Calculated properties

r²SCAN run on monoclinic intermetallic Sc₂Pd₂Ga₃Al [Cm, monoclinic] finished: nearest-neighbour bond length d(Pd–Al) = 2.52 Å, nearest-neighbour bond length d(Pd–Ga) = 2.54 Å, nearest-neighbour bond length d(Sc–Pd) = 2.77 Å